Computed values

gaseous RhCp(CO)(N2), name: carbonyl(cyclopentadienyl)(dinitrogen)rhodium | binary-encounter-Bethe (BEB) theory on Hartree-Fock orbitals with an ωB97M-V threshold (remark: not checked against measurements; Hartree-Fock's electronic state may differ from DFT's) | total EI cross section (50 eV) 19.2 Å² | total EI cross section (70 eV) 20.8 Å² | total EI cross section (100 eV) 20.7 Å² | total EI cross section (200 eV) 17.1 Å² | total EI cross section (500 eV) 10.4 Å² | total EI cross section (1000 eV) 6.37 Å²
amorphous InGaZnO4 (cooled at 3 K/ps), O atom (bonded to 2 In, 1 Ga and 1 Zn; 3.86 Å from the defect) (the lower in coupling of 2 such) at interstitial H (charge +1; as a hydroxyl; nearest metals Ga at 2.3 Å, Ga at 2.4 Å, In at 2.6 Å, Ga at 3.0 Å and Ga at 3.0 Å) | r2SCAN meta-GGA (remark: such values missed their lab check; a learned potential made the glass) | ¹⁷O NMR quadrupolar coupling parameter C_Q -2.64 MHz | EFG tensor asymmetry 0.47
orthorhombic ordered Hf0.5Zr0.5O2 in Cmmm, no. 65, arsenic replacing hafnium, in the growth that favours it most, with chemical potentials relative to the elements of -0.76 eV for As and -8.21 eV for Hf | r²SCAN with HSE06 band edges (remark: the host itself is unstable; the chemical potentials are unsure; not checked against measurements) | charge-state +1 formation energy (E_F at the VB maximum) -1.49 eV | charge-state 0 formation energy (E_F at the VB maximum) 1.71 eV | charge-state -1 formation energy (E_F at the VB maximum) 3.82 eV | energy of defect formation with the Fermi level at the gap centre 1.16 eV
amorphous HfO2 with 6.7 OH/nm², reaction O-H* + Ru(EtCp)2 → O-Ru(EtCp)* + EtCpH (Ru(EtCp)2 = bis(ethylcyclopentadienyl)ruthenium) at a full inhibitor layer of butylphosphonic acid (bound by BuPO3H2 + OH* → PC4H10O3* + H2O; 3.3 per nm²), 1.19 nm² cell | r²SCAN+rVV10 (remark: one patch of a glass that a learned potential made) | q_Bader of the reacting O atom at the transition state -1.21 e | q_Bader of the reacting H atom at the transition state 0.09 e | q_Bader of the reacting Ru atom at the transition state 0.85 e | q_Bader of the reacting C atom at the transition state 0.05 e
Ge dangling bond (backed by three O) with P in place of the Ge near the interface of nitrided GeO2 on Ge(001), 5.1 Å into the amorphous GeO2 from interface 1 | r2SCAN meta-GGA (remark: one site in one model; one charge is only metastable; the same calculation in HSE06 missed its lab check) | E(+1/0) − E_V, with E_V of Ge -0.90 eV
HBr adsorbed on hydroxylated rutile SnO2(110), with 4.7 terminal OH and 4.7 bridging OH per nm², coverage 0.78 per nm², intact | HSE06-D3//r²SCAN+rVV10 (remark: not checked against measurements; depends on the slab's thickness; at best metastable, as a reacted form is lower in r2SCAN+rVV10) | adsorption energy E_ads (negative = exothermic) -0.35 eV
the reaction AlH2(N(CH3)3)* → AlH(N(CH3)3)* + H* on Ru(0001) | RPBE//rev-vdW-DF2 | activation barrier relative to the adsorbed reactant 0.11 eV
wurtzite GaN:Be (18.8% of cation sites) with compensating N vacancies (6.25% of N sites), stress-free, one quasi-random Ga39Be9N45 cell, uniform polarization reversal through the layered hexagonal structure | GGA-PBEsol (remark: not checked against measurements) | ΔE_sw (switching barrier) 386.6 meV per formula unit | energy of the polarization-reversed state with respect to the starting state, for a fixed dopant arrangement 25.3 meV per formula unit | spontaneous polarization P_s (half the switched charge along c) 125.4 μC cm⁻²
aqueous conversion of [TiO(C4H6O6)(H2O)4]²⁺ (distorted octahedral, singlet, ligand bound by 1 carboxyl O, protonated at alcohol O ×2 and carboxyl O ×2) to [TiO(C4H6O6)(H2O)3]²⁺ (octahedral, singlet, ligand bound by 1 alcohol OH and 1 carboxyl O, protonated at alcohol O, carboxyl O ×2 and coordinated alcohol O), balanced by liquid water; ligand, in any protonation state: L-tartrate | LC-ωPBE-D3(BJ)/SMD//B3LYP-D4 with no outer waters (remark: not checked against measurements) | standard Gibbs free energy change at 25 °C -7.4 kJ/mol
rhombohedral lanthanum aluminate, lanthanum vacancy next to nitrogen replacing oxygen, charge +2, C1 symmetry, local vibrational mode: the 2nd highest of 3 found about its light atoms, an asymmetric O-N-O stretch | r2SCAN meta-GGA (remark: the structure may be metastable in r2SCAN; further local modes may be missing) | fraction of the mode's kinetic energy localized on the defect's N atom 0.61 | squared amplitude of the normalised mass-weighted eigenvector on one O atom at a distance of 1.29 Å from the defect N 0.20 | squared amplitude of the normalised mass-weighted eigenvector on one O atom at a distance of 1.28 Å from the defect N 0.15 | inclination to the c axis of the motion of the nitrogen atom in the defect 36 degrees
aqueous Si-N scission with HF2⁻ as the etching species (Si(NH2)3-NHBH2 cluster for SiBN), 3 further explicit waters, etchant at 1 mol/L, associative path | ωB97M-V/C-PCM//B3LYP-D4 (remark: this method missed its lab check) | Gibbs free energy of association of the separated reactants into the reactant complex at 25 °C 44.0 kJ/mol | ΔG_TS1 relative to the sum of the isolated reactants (Si–F bond making, T = 25 °C) 50.3 kJ/mol | Gibbs free energy of the first intermediate (adduct) relative to the separated reactants at 25 °C -6.7 kJ/mol | ΔG of TS2 vs. separated reactants (H transfer, 25 °C) 79.8 kJ/mol | free energy of intermediate 2 (an adduct) with respect to the isolated reactants at 25 °C 57.1 kJ/mol | ΔG(isolated reactants → TS3) at 25 °C with Si-N bond breaking and H transfer in TS3 76.2 kJ/mol
orthorhombic intermetallic Mg5In2 in Ibam, no. 72, r2SCAN structure, axes c < a < b | r²SCAN + Boltzmann transport with a constant relaxation time (remark: this method missed its lab check on Hall coefficients for a constant mean free path) | normal Hall coefficient at 295 K (low field along a, negative for n-type conduction) -1.32 ×10⁻¹⁰ m³/C | normal Hall coefficient at 295 K (low field along b, negative for n-type conduction) -1.67 ×10⁻¹⁰ m³/C | initial slope dρ_H/dB of the ordinary Hall resistivity at 295 K for B ∥ c (negative if electron-like) 0.217 ×10⁻¹⁰ m³/C | ordinary R_H at 295 K (low-field limit, directional average, negative if electron-like) -0.926 ×10⁻¹⁰ m³/C
methylated amorphous SiO2 (a model of SiOCH), with 2.8 Si-CH3 and 1.4 OH per nm², phenol adsorbed, 1.45 nm² cell, gas at 10 Pa | transition-state theory on r²SCAN+rVV10 (remark: not checked against measurements; one patch of a glass that a learned potential made; the slab may have a lower form) | log₁₀ of the equilibrium fractional surface coverage of the undissociated molecule at 250 °C, reactions excluded -6.1
pair of neutral Sc and La atoms in vacuum, lowest electronic state found, relative to the separate atoms | scalar-relativistic r²SCAN (remark: not checked against measurements) | V(r = 0.3 Å) 7558.0 eV | V(r = 0.35 Å) 5104.3 eV | V(r = 0.4 Å) 3597.7 eV | V(r = 0.45 Å) 2620.9 eV | V(r = 0.5 Å) 1920.7 eV | V(r = 0.6 Å) 1052.2 eV
Pca2_1 ZrO2:(La,Ti) with 6.25% La and 3.12% Ti on the cation sublattice and 1.56% charge-compensating V_O on the O sublattice, stress-free, one quasi-random Zr29La2TiO63 cell | GGA-PBEsol | mean static k value at fixed strain 28.9 | static dielectric constant along the long a axis at fixed strain 24.3 | static relative permittivity ε_r along the b axis at constant strain 30.6 | ε_33^S (static, polar axis c) 31.7
hydroxylated wurtzite ZnO(0001) (5.6 bridging OH/nm²), C atom (bonded to 3 H and C) of intact adsorbed acetic acid, coverage 0.92 per nm² | r²SCAN ΔSCF on r²SCAN+rVV10 geometries (remark: the slab has an unscreened polarization field; the slab's own field lowers the top's lines by roughly 0.2 eV against the substrate's; at best metastable, as a reacted form is lower; a bond of the surface opens) | carbon 1s ionisation energy referred to the adsorbate-free surface's vacuum level after calibration against a single measured line 288.04 eV
SiH2Cl2 adsorbed on bare InP(110), coverage 0.68 per nm², intact | r²SCAN+rVV10 (remark: at best metastable, as a reacted form is lower in r2SCAN+rVV10) | surface distortion energy 0.56 eV | adsorbate contribution to the deformation energy 3.57 eV | adsorbate-surface interaction energy relative to the deformed fragments -4.88 eV | nonlocal dispersion contribution to the adsorption energy -0.37 eV | change in vibrational zero-point energy (ZPE) due to adsorption 0.02 eV | highest adsorbate harmonic frequency 2270 cm-1
O added to a threefold-coordinated Si atom (bonded to three C) near the interface of SiO2 with the polar surfaces of 4H-SiC, 0.8 Å into the 4H-SiC from interface 1, the Si face, (0001), of 4H-SiC against SiO2 | TASK (remark: one site in one model; shallow levels aren't counted; a lower structure may be missing; the passivant also bonds to other atoms) | stable charge state across the 4H-SiC band gap -1 e
Re at the Mo(110)/α-quartz SiO2(0001) coincidence interface with O-terminated SiO2, one solute atom per 1.19 nm², matched at 17:6 surface cells, rotated by 4.7°, SiO2 strained by -0.9% and -4.3% | GGA-PBEsol (remark: not checked against measurements; an idealized interface, with no sites tried inside the SiO2; the partner has distorted) | E_seg,min (from a bulk Mo substitutional site, negative if bound) -0.14 eV
gas-phase dissociative electron attachment e⁻ + InMe(NMe2) → In(NMe2) + CH3⁻ | r²SCAN-D4//ωB97X-D3(BJ) (remark: not checked against measurements) | minimum energy thermochemically required for the reaction at 0 K 0.88 eV
brookite TiO2 with 2 Hf for Ti in 8 formula units, one quasi-random cell, stress-free | GGA-PBEsol (remark: the same calculation in r2SCAN+rVV10 missed its lab check; these methods wrongly put other TiO2 phases below rutile; the brookite cell's phonons weren't tested) | energy relative to rutile -47.1 meV per formula unit
zinc blende boron nitride, nitrogen vacancy next to carbon replacing nitrogen, in its lowest form at each charge | r2SCAN meta-GGA (remark: not checked against measurements) | double donor level (+2/+1) above E_v 0.58 eV | d(E_T − E_V)/dp, +2/+1 level -15 meV/GPa | ∂(E_CBM − ε(+2/+1))/∂P 19 meV/GPa
amorphous indium gallium zinc oxide with an atomic ratio of In:Ga:Zn = 1:2:1, O atom (bonded to 3 Ga; 2.90 Å from the defect) at an O vacancy (charge +2; the missing O was bonded to 3 Ga; nearest metals Ga at 2.5 Å, Ga at 2.6 Å, Ga at 2.8 Å, Zn at 3.5 Å and Ga at 3.6 Å) | r2SCAN meta-GGA (remark: such values missed their lab check; a learned potential made the glass; includes a lasting rearrangement of the glass) | ¹⁷O NMR quadrupolar coupling parameter C_Q 5.28 MHz | EFG tensor asymmetry 0.53
organosilicate glass (SiCOH) with CH2 as a quarter of its bridges (modelled as Si32C16O48H32), one HCl molecule | transition-state theory on rev-vdW-DF2 on r²SCAN+rVV10 geometries (remark: not checked against measurements; the glass is a bond-switching model; may hold only below about 10^4 Pa; uncertain by an order of magnitude or more; a real film may be far more permeable; in some cells the top is approximate, as no saddle converged, or what the saddle joins is unconfirmed, or the barrier is only a lower bound for its path, or a lower path may be missing) | log10 permeability in mol/(m s Pa) at 25 °C (dilute-gas limit, median of 5 cells) -29.3
the gas-phase reaction In(OMe)3 + H2O → In(OH)(OMe)2 + MeOH | ωB97M-V//PBE0-D3(BJ) (remark: not checked against measurements; the saddle lies below the separated products; the reactants first form a complex; the barrier from the reactants' complex may be much higher) | single-step enthalpy of the transition state relative to separated reactants at 298 K -55.8 kJ/mol | G_TS − ΣG(separated reactants) at 298 K and 1 bar, one step -11 kJ/mol | G_TS − ΣG(separated reactants) at 500 K and 1 bar, one step 20 kJ/mol | G_TS − ΣG(separated reactants) at 700 K and 1 bar, one step 50 kJ/mol
Pt in place of one Ni atom 4.3 Å below the Al-terminated NiAl(100) surface | BEEF-vdW on rescaled rev-vdW-DF2 geometries (remark: the same calculation in rev-vdW-DF2 missed its lab check on pure metals; the clean slab may be magnetic) | substitution energy of Pt for Ni relative to solid Pt and ferromagnetic bulk Ni -0.43 eV
the gas-phase dissociative ionization e⁻ + SiCl3(OSiMe3) → SiCl2(OSiMe3) + Cl⁺ + 2 e⁻ | r²SCAN-D4//ωB97X-D3(BJ) (remark: not checked against measurements) | minimum energy thermochemically required for the reaction at 0 K 17.73 eV
additional Na atom in porous low-k organosilicate (SiCOH) containing two CH3 groups for every three Si, charge +1, mean over cells | r²SCAN+rVV10 on r²SCAN geometries (remark: not checked against measurements; the glass is a bond-switching model; a saddle is unconfirmed) | effective migration barrier over 10 Å, measured from the lowest site 0.65 eV
antipolar orthorhombic (Pbca) HfO2 with Mg on 3.12% of the cation sites and compensating vacancies on 1.56% of the O sites, clamped to the polar phase's (001) plane at -2% biaxial strain, in its own lowest orientation, one quasi-random Hf31MgO63 cell | DFT-LDA (remark: not checked against measurements) | shortest lattice parameter of the pseudocubic cell 4.876 Å | pseudocubic lattice parameter b_pc, with a_pc ≤ b_pc ≤ c_pc 5.070 Å | maximum pseudocubic lattice parameter 5.180 Å
GaN (space group P63mc) doped with 2.7×10²¹ cm⁻³ Si (6.25% of the N sublattice), periodic array of neutral dopants, at the undoped r2SCAN lattice, no spin-orbit coupling | HSE06 on r²SCAN geometries (remark: not checked against measurements) | total spin moment per impurity 0.78 μB | local magnetic moment of Si 0.17 μB | magnetic moment on the atoms neighboring Si 0.14 μB
H on O's site in a stack of amorphous Al2O3 between Mo(110) electrodes, 8.8 Å from the electrode's outer plane at interface 1, in the amorphous Al2O3, at a site bonded to 3 Al, 8.9×10¹³ per cm² | HSE06 hybrid DFT (remark: one site in one model; the defect moves or rebonds away from this site; includes a wider rearrangement of the stack; a lone defect's would differ; not checked against measurements) | E^f at E_F of the metal electrode, vs. H2 and O2 molecules 4.08 eV
gaseous GeMe2(NH2)2⁺, doublet, cation of: diaminodimethylgermane | ωB97X-D3(BJ) | Ge–C distance (center to ligand) 1.912 Å | Ge–N distance (center to ligand) 1.877 Å | carbon–germanium–carbon angle 124 degrees | C–Ge–N valence angle 110 degrees | nitrogen–germanium–nitrogen angle 84 degrees